DFT results

formula  symmetry  system  method  remark  formation energy [eV]
Y3In4  R-3  neutral Y vacancy, 28-atom cell, Y-rich  GGA-PBEsol  -  1.43
quadruple perovskite Cu<sub>3</sub>Fe<sub>4</sub>SrO<sub>12</sub>  -  neutral V<sub>O</sub>, 40-atom supercell, referenced to the pure elements  r²SCAN  doubtful  1.92
MgCd3S3Se  P3m1  neutral Cd vacancy (site 3 of 3), 32-atom cell, from the pure elements  GGA-PBEsol  -  3.41
SnPb<sub>7</sub>Se<sub>8</sub>  P-1, #2  neutral V<sub>Pb</sub> (site 2 of 4), 32-atom supercell, referenced to the pure elements  HSE  -  1.53
Sc<sub>6</sub>Sb<sub>2</sub>As<sub>3</sub>Te  C2/m, #12  neutral V<sub>Sc</sub> (next to 3 As, 1 Sb and 2 Te), 36-atom supercell, referenced to the pure elements  MACE-MPA-0 (machine-learned potential)  -  2.80
GaIn<sub>4</sub>As<sub>4</sub>Sb  Cm, #8  neutral V<sub>As</sub> (site 2 of 4), 30-atom supercell, referenced to the pure elements  HSE  doubtful: it includes the strain energy of another functional's geometry  3.00
AlCrTa<sub>6</sub>C<sub>4</sub>  P-6m2, #187  neutral V<sub>Cr</sub>, 48-atom supercell, referenced to the pure elements  PET-OMat-S (machine-learned potential)  -  0.88
Ta<sub>2</sub>Sr<sub>3</sub>O<sub>7</sub>  I4/mmm, #139  neutral V<sub>O</sub> (site 3 of 3), 24-atom supercell, referenced to the pure elements  optPBE-vdW  doubtful: it includes the strain energy of another functional's geometry  6.18